Calculated properties

Within vdW-DF-cx, thallium gallium aluminum arsenide (TlGa3Al2As6) (P3m1) (remark: doubtful: it includes the strain energy of another functional's geometry) is found to have an E_f of -0.23 eV per atom.
HgZn2SSe2 (Imm2) was studied in PET-OMat-S+D3(BJ) (machine-learned potential), where its lowest q = 0 optical phonon frequency ν_opt (minus sign if imaginary) equals 30.57 cm-1, its average lattice thermal conductivity at 300 K equals 2.231 W m⁻¹ K⁻¹ and its isotopically pure lattice thermal conductivity κ_pure at 300 K, averaged over x, y and z equals 2.266 W m⁻¹ K⁻¹.